formula	space group	theory	remark	result
SrGeVO5	C2/c, monoclinic	r²SCAN+U	-	single-crystal elastic constant C11 210 GPa; single-crystal elastic constant C12 72.0 GPa; single-crystal elastic constant C13 69.9 GPa; single-crystal elastic constant C22 275 GPa; single-crystal elastic constant C23 85.2 GPa; single-crystal elastic constant C33 260 GPa
TlYIn2Br6	R3	r²SCAN+rVV10	-	single-crystal elastic constant C15 0.5 GPa
BAsSe4	I-4	r²SCAN+rVV10	-	single-crystal elastic constant C11 56.5 GPa; single-crystal elastic constant C12 1.4 GPa; single-crystal elastic constant C13 29.9 GPa; single-crystal elastic constant C33 51.7 GPa; single-crystal elastic constant C44 33.0 GPa; single-crystal elastic constant C66 13.7 GPa
RbB3N2H12	P2_1/c, monoclinic	r²SCAN	-	single-crystal elastic constant C11 25.1 GPa; single-crystal elastic constant C12 9.8 GPa; single-crystal elastic constant C13 9.3 GPa; single-crystal elastic constant C22 16.7 GPa; single-crystal elastic constant C23 7.9 GPa; single-crystal elastic constant C33 29.5 GPa
Mg(H2SO4)2(HSO4)2	P21/c	r²SCAN+rVV10	-	single-crystal elastic constant C44 12.7 GPa; single-crystal elastic constant C55 17.7 GPa; single-crystal elastic constant C66 29.8 GPa; single-crystal elastic constant C15 -4.5 GPa; single-crystal elastic constant C25 -4.1 GPa; single-crystal elastic constant C35 4.3 GPa
HfTi5C6	C2/m, monoclinic	r²SCAN	-	single-crystal elastic constant C44 192 GPa; single-crystal elastic constant C55 191 GPa; single-crystal elastic constant C66 186 GPa; single-crystal elastic constant C15 -5.9 GPa; single-crystal elastic constant C25 4.5 GPa; single-crystal elastic constant C35 1.1 GPa
Hf4TaC5	R-3m	r²SCAN	-	single-crystal elastic constant C11 540 GPa; single-crystal elastic constant C12 123 GPa; single-crystal elastic constant C13 130 GPa; single-crystal elastic constant C33 530 GPa; single-crystal elastic constant C44 215 GPa; single-crystal elastic constant C14 12.3 GPa
TaMnIr2	P4/mmm, tetragonal	r²SCAN	-	single-crystal elastic constant C11 342 GPa; single-crystal elastic constant C12 151 GPa; single-crystal elastic constant C13 217 GPa; single-crystal elastic constant C33 434 GPa; single-crystal elastic constant C44 145 GPa; single-crystal elastic constant C66 149 GPa
ZnInBi	F-43m, cubic	r²SCAN+rVV10	-	single-crystal elastic constant C11 80.3 GPa; single-crystal elastic constant C12 36.5 GPa; single-crystal elastic constant C44 6.1 GPa
MoAlP	I4mm, tetragonal	r²SCAN	-	single-crystal elastic constant C11 403 GPa; single-crystal elastic constant C12 88.6 GPa; single-crystal elastic constant C13 92.3 GPa; single-crystal elastic constant C33 270 GPa; single-crystal elastic constant C44 159 GPa; single-crystal elastic constant C66 177 GPa
Pt5Ge	C2/m, monoclinic	r²SCAN	-	single-crystal elastic constant C11 339 GPa; single-crystal elastic constant C12 199 GPa; single-crystal elastic constant C13 195 GPa; single-crystal elastic constant C22 296 GPa; single-crystal elastic constant C23 223 GPa; single-crystal elastic constant C33 267 GPa
Sc4As3Te	P6_3/mmc, hexagonal	r²SCAN	-	single-crystal elastic constant C11 156 GPa; single-crystal elastic constant C12 47.9 GPa; single-crystal elastic constant C13 54.9 GPa; single-crystal elastic constant C33 142 GPa; single-crystal elastic constant C44 68.7 GPa
TiFeIrAl	F-43m, cubic	r²SCAN	-	single-crystal elastic constant C11 414 GPa; single-crystal elastic constant C12 139 GPa; single-crystal elastic constant C44 150 GPa
Tb2Cu(SO4)2(OH)4	P21/c	r²SCAN	-	single-crystal elastic constant C11 164 GPa; single-crystal elastic constant C12 45.0 GPa; single-crystal elastic constant C13 42.4 GPa; single-crystal elastic constant C22 112 GPa; single-crystal elastic constant C23 61.6 GPa; single-crystal elastic constant C33 155 GPa
ScZrNi4In2	P-6m2	r²SCAN	-	single-crystal elastic constant C11 215 GPa; single-crystal elastic constant C12 112 GPa; single-crystal elastic constant C13 93.3 GPa; single-crystal elastic constant C33 191 GPa; single-crystal elastic constant C44 44.0 GPa
Ca4Mg3Cu2	C2/m, monoclinic	r²SCAN	-	single-crystal elastic constant C44 13.3 GPa; single-crystal elastic constant C55 14.6 GPa; single-crystal elastic constant C66 30.8 GPa; single-crystal elastic constant C15 3.2 GPa; single-crystal elastic constant C25 0.4 GPa; single-crystal elastic constant C35 -2.0 GPa
BaCaPd2In4	Amm2	r²SCAN	-	single-crystal elastic constant C11 85.9 GPa; single-crystal elastic constant C12 57.9 GPa; single-crystal elastic constant C13 28.2 GPa; single-crystal elastic constant C22 100 GPa; single-crystal elastic constant C23 38.6 GPa; single-crystal elastic constant C33 64.0 GPa
Ca2Ni3Ga	P6_3/mmc, hexagonal	r²SCAN	-	single-crystal elastic constant C11 152 GPa; single-crystal elastic constant C12 52.4 GPa; single-crystal elastic constant C13 61.2 GPa; single-crystal elastic constant C33 153 GPa; single-crystal elastic constant C44 27.2 GPa
BaZn2	Imma, orthorhombic	r²SCAN	-	single-crystal elastic constant C11 49.4 GPa; single-crystal elastic constant C12 16.7 GPa; single-crystal elastic constant C13 22.1 GPa; single-crystal elastic constant C22 65.8 GPa; single-crystal elastic constant C23 26.1 GPa; single-crystal elastic constant C33 41.5 GPa
CaAgSbTe3	P21/m	r²SCAN+rVV10	-	single-crystal elastic constant C46 0.3 GPa
Y4CS	P2/m	r²SCAN	-	single-crystal elastic constant C44 44.6 GPa; single-crystal elastic constant C55 21.7 GPa; single-crystal elastic constant C66 24.9 GPa; single-crystal elastic constant C15 11.1 GPa; single-crystal elastic constant C25 -6.0 GPa; single-crystal elastic constant C35 -16.1 GPa
NiTiSnS3	P2_1/m, monoclinic	r²SCAN	-	single-crystal elastic constant C11 27.9 GPa; single-crystal elastic constant C12 17.0 GPa; single-crystal elastic constant C13 28.5 GPa; single-crystal elastic constant C22 128 GPa; single-crystal elastic constant C23 30.9 GPa; single-crystal elastic constant C33 79.9 GPa
Nb2AuAl	I4/mmm, tetragonal	r²SCAN	-	single-crystal elastic constant C11 203 GPa; single-crystal elastic constant C12 196 GPa; single-crystal elastic constant C13 122 GPa; single-crystal elastic constant C33 281 GPa; single-crystal elastic constant C44 111 GPa; single-crystal elastic constant C66 62.2 GPa
Ba6GeO2	C2/m, monoclinic	r²SCAN+rVV10	elastically unstable	single-crystal elastic constant C44 -2.2 GPa; single-crystal elastic constant C55 9.3 GPa; single-crystal elastic constant C66 18.4 GPa; single-crystal elastic constant C15 -1.7 GPa; single-crystal elastic constant C25 -0.8 GPa; single-crystal elastic constant C35 4.6 GPa
Rb2Nb2P2S11	P21/m	r²SCAN+rVV10	-	single-crystal elastic constant C46 -0.4 GPa
Na2Cu2Si4O11·2H2O	P-1	r²SCAN	-	single-crystal elastic constant C45 -4.5 GPa; single-crystal elastic constant C46 -13.5 GPa; single-crystal elastic constant C56 13.7 GPa
La2ScRhPd2Sn3	Amm2	r²SCAN	-	single-crystal elastic constant C11 131 GPa; single-crystal elastic constant C12 79.9 GPa; single-crystal elastic constant C13 80.5 GPa; single-crystal elastic constant C22 148 GPa; single-crystal elastic constant C23 60.5 GPa; single-crystal elastic constant C33 147 GPa
Y5Pd4Pt	P4/mmm, tetragonal	r²SCAN	-	single-crystal elastic constant C11 154 GPa; single-crystal elastic constant C12 76.5 GPa; single-crystal elastic constant C13 74.9 GPa; single-crystal elastic constant C33 153 GPa; single-crystal elastic constant C44 32.5 GPa; single-crystal elastic constant C66 32.7 GPa
Pt2Al3	P-3m1, trigonal	r²SCAN	-	single-crystal elastic constant C11 271 GPa; single-crystal elastic constant C12 117 GPa; single-crystal elastic constant C13 108 GPa; single-crystal elastic constant C33 316 GPa; single-crystal elastic constant C44 88.8 GPa; single-crystal elastic constant C14 -9.6 GPa
CrFe2B4	Immm, orthorhombic	r²SCAN	-	single-crystal elastic constant C11 378 GPa; single-crystal elastic constant C12 145 GPa; single-crystal elastic constant C13 110 GPa; single-crystal elastic constant C22 526 GPa; single-crystal elastic constant C23 138 GPa; single-crystal elastic constant C33 566 GPa
IrCu3Al6	P3m1, trigonal	r²SCAN	-	single-crystal elastic constant C11 240 GPa; single-crystal elastic constant C12 88.0 GPa; single-crystal elastic constant C13 49.9 GPa; single-crystal elastic constant C33 317 GPa; single-crystal elastic constant C44 77.8 GPa; single-crystal elastic constant C14 6.3 GPa
C9H9Br3	P-1	r²SCAN+rVV10	-	single-crystal elastic constant C44 10.1 GPa; single-crystal elastic constant C55 5.7 GPa; single-crystal elastic constant C66 2.8 GPa; single-crystal elastic constant C14 -1.1 GPa; single-crystal elastic constant C15 2.7 GPa; single-crystal elastic constant C16 0.9 GPa